Computed values

* OsWMoTe4 [P-1, triclinic]: PBEsol+U (remark: doubtful: it includes the strain energy of another functional's geometry) ΔH_mix relative to Mo2OsTe4 (P-1) and W2OsTe4 (P-1) -9.178 meV per atom